DFT results

## non-crystalline HfLaAlZrON (14.5 at.% Hf, 12.2 at.% La, 9.8 at.% Al, 2.7 at.% Zr, 47.4 at.% O and 13.4 at.% N)
r²SCAN with HSE06's shift results
remark: a learned potential made the glass
theoretical Tauc-plot optical bandgap: 3.97 eV
index of refraction (n) for 633 nm light: 2.129

## a-Fe-Nb-B-Si (10 at.% Nb, 7 at.% B and 6 at.% Si, balance Fe)
r²SCAN results
remark: a learned potential made the glass
gravimetric density: 7.523 g/cm3
mean coordination number: 12.4
average distance between bonded atoms: 2.587 Å
formation energy E_f: 0.0421 eV/atom

## non-crystalline SiMgON (22.9 at.% Si, 19.5 at.% Mg, 42 at.% O and 15.5 at.% N)
r²SCAN+rVV10 results
remark: a learned potential made the glass
gravimetric density: 2.863 g/cm3
Young's modulus (Y): 126 GPa
average number of nearest neighbors per cation: 4.39
average distance between bonded atoms: 1.870 Å
formation energy E_f: -2.45 eV/atom

## non-crystalline tantalum hafnium zirconium oxide (Hf/(Ta+Hf+Zr) = 0.4, Zr/(Ta+Hf+Zr) = 0.1)
r²SCAN+rVV10 results
remark: a learned potential made the glass
gravimetric density: 8.197 g/cm3
Young's modulus (Y): 112 GPa
average number of nearest neighbors per cation: 6.16
average distance between bonded atoms: 2.052 Å
formation energy E_f: -3.34 eV/atom

## amorphous Ti73Nb27 oxide
r²SCAN with HSE06's shift results
remark: a learned potential made the glass
theoretical Tauc-plot optical bandgap: 4.09 eV
index of refraction (n) for 633 nm light: 2.363

## a-Fe-B-Ta (21 at.% B and 5 at.% Ta, balance Fe)
r²SCAN results
remark: a learned potential made the glass
gravimetric density: 8.122 g/cm3
average distance between bonded atoms: 2.482 Å
formation energy E_f: 0.0128 eV/atom

## non-crystalline calcium aluminum silicon oxide (Al/(Ca+Al+Si) = 0.33, Si/(Ca+Al+Si) = 0.27)
r²SCAN with HSE06's shift results
remark: a learned potential made the glass
theoretical Tauc-plot optical bandgap: 5.89 eV
index of refraction (n) for 633 nm light: 1.663

## non-crystalline Ge-Te-As-Sb (31 at.% Te, 25 at.% As and 13 at.% Sb, balance Ge)
r²SCAN with HSE06's shift results
remark: a learned potential made the glass
index of refraction (n) for 1550 nm light: 4.887